DFT results

Within r2SCAN on r2SCAN+rVV10 geometries, an F atom (bonded to S, and to Hf of the surface) of intact adsorbed SF4 on a-HfO2 with OH coverage of 6.7 nm⁻² (adsorbate coverage of 0.84 per nm²) (remark: one small patch, and a learned potential made the glass) is found to have a ground-state partial charge on F from Bader analysis of -0.66 e, a Q_Bader of F (final state, incl. core-hole charge) of 0.01 e and a number of electrons gained by the adsorbate on core-hole formation from Bader analysis, which overestimates the charge transfer of 0.23.